Calculated properties

derived from G0W0 from HSE06 gives InGa3As4 (space group P-43m, No. 215) a G₀W₀ quasiparticle gap opening relative to HSE06 of 0.22 eV. derived from G0W0 from HSE06 predicts that KTlBiF6 (space group P21/c, No. 14) (start: HSE06) has a G₀W₀ quasiparticle gap opening relative to HSE06 of 2.38 eV. derived from G0W0 from HSE06 gives Li2Ba2O3 (space group I4/mmm, No. 139) a G₀W₀ quasiparticle gap opening relative to HSE06 of 1.01 eV. derived from G0W0 from HSE06 predicts that Na6Cd2O2(O2)3 (space group P-6m2, No. 187) has a G₀W₀ quasiparticle gap opening relative to HSE06 of 1.82 eV. derived from G0W0 from HSE06 predicts that K8Pb2O7(O2) (space group P1, No. 1) has a G₀W₀ quasiparticle gap opening relative to HSE06 of 1.62 eV. derived from G0W0 from HSE06 predicts that As7TeO20 (space group C2, No. 5) (start: HSE06) has a G₀W₀ quasiparticle gap opening relative to HSE06 of 0.96 eV. derived from G0W0 from HSE06 predicts that CsScGeI6 (space group F-43m, No. 216) has a G₀W₀ quasiparticle gap opening relative to HSE06 of 0.73 eV. derived from G0W0 from HSE06 predicts that TlAgF4 (space group I41/a, No. 88) has a G₀W₀ quasiparticle gap opening relative to HSE06 of 1.45 eV.